DFT results

An O atom (of a hydroxyl; neighbours Zn at 2.00 Å (which has 3 O), In at 2.14 Å (5 O); H at 0.963 Å; 0.96 Å from the defect) at interstitial H (charge -1; as a hydroxyl; nearest metals Zn at 2.6 Å, In at 2.7 Å, Ga at 3.4 Å, Ga at 3.5 Å and Zn at 3.6 Å) in amorphous InGaZnO4 of low density (5.24 g/cm³) was studied in HSE06 on r2SCAN geometries (remark: such values missed their lab check; a learned potential made the glass; metals trap two of the electrons, and in HSE06 such forms are almost never as stable as charge +1; includes a lasting rearrangement of the glass), where its quadrupole coupling C_Q of ¹⁷O equals -6.93 MHz and its field-gradient asymmetry η equals 0.71.